First-principles data

| compound | space group | theory | result |
|---|---|---|---|
| tetragonal ordered LiZn0.5Cd0.5P | P-4m2, No. 115 | DFT (PBE) | elastic constant C13 32.47 GPa; elastic constant C33 110.0 GPa; elastic constant C44 44.59 GPa |
| trigonal InGaAlP3 | P3m1, No. 156 | DFT (PBE) | elastic constant C13 36.25 GPa; elastic constant C33 147.7 GPa; elastic constant C44 36.36 GPa |
| rhombohedral WSiC2 | R3m, No. 160 | DFT (PBE) | elastic constant C13 115.5 GPa; elastic constant C33 437.5 GPa; elastic constant C44 82.65 GPa; Voigt-Reuss-Hill Poisson ratio ν_VRH 0.277; longitudinal acoustic velocity (polycrystalline average) 6.710 km/s; S-wave velocity of the polycrystalline material 3.726 km/s |
| rhombohedral ordered In0.6Al0.4P | R3m, No. 160 | DFT (PBEsol) | elastic constant C13 41.40 GPa; elastic constant C33 141.4 GPa; elastic constant C44 31.97 GPa; Voigt-Reuss-Hill Poisson ratio ν_VRH 0.287; empirical Vickers hardness estimate 5.524 GPa; longitudinal acoustic velocity (polycrystalline average) 5.579 km/s |
| trigonal Cd2Zn4Se3Te3 | P3m1, No. 156 | DFT (PBEsol) | elastic constant C13 32.87 GPa; elastic constant C33 97.77 GPa; elastic constant C44 16.94 GPa; Voigt-Reuss-Hill Poisson ratio ν_VRH 0.327 |
| hexagonal HfMoN2 | P-6m2, No. 187 | DFT (PBE) | elastic constant C13 157.7 GPa; elastic constant C33 615.6 GPa; elastic constant C44 175.0 GPa; Voigt-Reuss-Hill Poisson ratio ν_VRH 0.240; longitudinal acoustic velocity (polycrystalline average) 6.830 km/s; S-wave velocity of the polycrystalline material 3.994 km/s |
| Zn3STe2 | I-4m2 | DFT (PBE) | elastic constant C13 39.73 GPa; elastic constant C33 70.38 GPa; elastic constant C44 32.71 GPa; Voigt-Reuss-Hill Poisson ratio ν_VRH 0.289; longitudinal acoustic velocity (polycrystalline average) 4.047 km/s; S-wave velocity of the polycrystalline material 2.206 km/s |
| HfZrN2 | P4/mmm | DFT (PBEsol) | elastic constant C13 114.9 GPa; elastic constant C33 618.5 GPa; elastic constant C44 122.4 GPa; Voigt-Reuss-Hill Poisson ratio ν_VRH 0.253; longitudinal acoustic velocity (polycrystalline average) 6.846 km/s; S-wave velocity of the polycrystalline material 3.936 km/s |
| hexagonal Y2SSe2 | P-6m2, No. 187 | DFT (PBE) | elastic constant C13 12.10 GPa; elastic constant C33 137.4 GPa; elastic constant C44 9.42 GPa; Voigt-Reuss-Hill Poisson ratio ν_VRH 0.375; longitudinal acoustic velocity (polycrystalline average) 4.337 km/s; S-wave velocity of the polycrystalline material 1.940 km/s |
| rhombohedral ordered Mg0.6Zn0.4O | R-3m, No. 166 | DFT (PBEsol) | elastic constant C13 91.34 GPa; elastic constant C33 326.5 GPa; elastic constant C44 80.73 GPa |
| trigonal ordered GaTe0.5Se0.5 | P3m1, No. 156 | PBE+D3(BJ) | elastic constant C13 12.19 GPa; elastic constant C33 34.21 GPa; elastic constant C44 10.82 GPa; Voigt-Reuss-Hill Poisson ratio ν_VRH 0.241 |
| trigonal Sr3Zr2RuO9 | P-3m1, No. 164 | DFT (PBEsol) | elastic constant C13 127.7 GPa; elastic constant C33 262.8 GPa; elastic constant C44 111.0 GPa; highest Γ-point phonon frequency of the simulation cell 835.7 cm⁻¹; highest spin moment of any atom 1.054 μB; Voigt-Reuss-Hill Poisson ratio ν_VRH 0.284 |
| tetragonal B2PN | P-4m2, No. 115 | GFN1-xTB (tight binding) | elastic constant C13 135.2 GPa; elastic constant C33 456.6 GPa; elastic constant C44 220.4 GPa; Voigt-Reuss-Hill Poisson ratio ν_VRH 0.181; empirical Vickers hardness estimate 28.81 GPa |
| tetragonal Ni2ZnGa | P4/mmm, No. 123 | DFT (PBEsol) | elastic constant C13 169.5 GPa; elastic constant C33 176.0 GPa; elastic constant C44 111.6 GPa; Voigt-Reuss-Hill Poisson ratio ν_VRH 0.394 |
| rhombohedral Ga3P3H2 | R3m, No. 160 | PBE+D3(BJ) | elastic constant C13 11.72 GPa; elastic constant C33 37.88 GPa; elastic constant C44 28.93 GPa; Voigt-Reuss-Hill Poisson ratio ν_VRH 0.168 |
| tetragonal ordered Si0.5Ge2.5N4 | I-4, No. 82 | DFT (PBE) | elastic constant C13 150.9 GPa; elastic constant C33 281.5 GPa; elastic constant C44 153.7 GPa; Voigt-Reuss-Hill Poisson ratio ν_VRH 0.266; empirical Vickers hardness estimate 16.22 GPa |